Computed values

| crystal | space group | theory | remark | result |
|---|---|---|---|---|
| Sb$_4$Se$_4$TeS | P2/m, no. 10 | PET-OMAD-S+D3(BJ) (machine-learned potential) | - | Voigt–Reuss–Hill shear modulus 23.57 GPa; Young's modulus (Voigt–Reuss–Hill average) 61.13 GPa; max. Γ phonon freq. (computed cell) 199.5 cm-1; formation energy referenced to the R-3m phases of Sb$_2$Se$_2$Te and Sb$_2$Se$_2$S 17.07 meV/atom; Poisson's ratio ν$_H$ in the Hill approximation 0.297 |
| Ag$_2$AsGaO$_4$ | P-3m1, no. 164 | PBEsol | - | Voigt–Reuss–Hill shear modulus 36.56 GPa; Young's modulus (Voigt–Reuss–Hill average) 100.5 GPa; elastic constant C$_{11}$ 179.7 GPa; elastic constant C$_{12}$ 76.97 GPa; elastic constant C$_{13}$ 99.17 GPa |
| LuInS$_2$ | P6$_3$/mmc, no. 194 | MACE-MPA-0 (machine-learned potential) | - | Voigt–Reuss–Hill shear modulus 25.17 GPa; Young's modulus (Voigt–Reuss–Hill average) 61.96 GPa; elastic constant C$_{11}$ 75.76 GPa; elastic constant C$_{12}$ 21.21 GPa; elastic constant C$_{13}$ 18.25 GPa; elastic constant C$_{33}$ 77.95 GPa |
| HfNb$_4$ | C2/m, no. 12 | PET-OMat-S (machine-learned potential) | - | Voigt–Reuss–Hill shear modulus 21.78 GPa; Young's modulus (Voigt–Reuss–Hill average) 62.22 GPa; Poisson's ratio ν$_H$ in the Hill approximation 0.428; polycrystalline P-wave velocity 4.254 km s⁻¹; speed of sound (shear waves, polycrystal) 1.505 km s⁻¹; θ$_D$ from elastic constants 190.8 K |
| NaAgPtBr$_6$ | P312, no. 149 | SevenNet-0 (machine-learned potential) | - | Voigt–Reuss–Hill shear modulus 5.50 GPa; Young's modulus (Voigt–Reuss–Hill average) 14.91 GPa; elastic constant C$_{11}$ 29.14 GPa; elastic constant C$_{12}$ 18.32 GPa; elastic constant C$_{13}$ 10.48 GPa; elastic constant C$_{33}$ 21.46 GPa |
| SrPtO$_3$ | P6$_3$mc, no. 186 | PET-MAD-S 1.6 (machine-learned potential) | - | Voigt–Reuss–Hill shear modulus 25.98 GPa; Young's modulus (Voigt–Reuss–Hill average) 70.09 GPa; elastic constant C$_{11}$ 124.4 GPa; elastic constant C$_{12}$ 37.71 GPa; elastic constant C$_{13}$ 30.05 GPa; elastic constant C$_{33}$ 290.4 GPa |
| Si3H12GaN | R3m | vdW-DF2 | - | Voigt–Reuss–Hill shear modulus 2.82 GPa; Young's modulus (Voigt–Reuss–Hill average) 7.62 GPa; elastic constant C$_{11}$ 13.52 GPa; elastic constant C$_{12}$ 7.45 GPa; elastic constant C$_{13}$ 4.42 GPa |
| V6Sn2O | Fm-3m | PET-OMat-S (machine-learned potential) | doubtful: the cell is unstable against strain in DFT | Voigt–Reuss–Hill shear modulus 49.05 GPa; Young's modulus (Voigt–Reuss–Hill average) 126.6 GPa; elastic constant C$_{11}$ 138.5 GPa; elastic constant C$_{12}$ 82.18 GPa; elastic constant C$_{44}$ 71.15 GPa; Poisson's ratio ν$_H$ in the Hill approximation 0.291 |